We ran r2SCAN+rVV10 on the reaction AsH3(g) + Cl* → AsH2* + HCl(g) (exchange with a surface group; the two bonds swap partners) at a surface Ge atom next to Si on Cl-passivated Si(001)-2×1 (calculated in a cell of 2.36 square nanometers) and found that its change in zero-point energy from the adsorbed initial state to the transition state is -0.03 eV, its zero-point energy of the transition state relative to that of the isolated reactants is -0.01 eV, its zero-point energy correction to the adsorption energy before reaction is 0.02 eV and its zero-point energy correction to the reaction energy (separated reactants to separated products) is -0.01 eV.